Computed values

Compound	Space group	Theory	Result
Ag2ZnSiS4	Pc	ensemble Monte Carlo (on r2SCAN's valleys corrected by HSE06)	relative decrease in electron velocity between the peak-velocity field and twice that field 38 %; electron peak velocity v_peak 1.76 10⁷ cm/s; field required for 90% of maximum electron velocity 51 kV/cm; electron drift mobility in the field direction from Monte Carlo simulation 430 cm²/(V s); field E_peak of maximum electron drift velocity 67 kV/cm; electron ⟨E⟩ at 100 kV/cm 0.572 eV
FeCo2Si	Fm-3m	r2SCAN+DMFT at 600 K with a fixed double counting, paramagnetic, from the conductivity under 0.5 eV	DMFT plasma frequency from the optical conductivity below 0.5 eV 3.60 eV